First-principles data

Ag1 Cu1 Mg1 Si1 Te4 in I4̄ was studied in HSE06+D3, where its formation energy equals -0.3 eV per atom.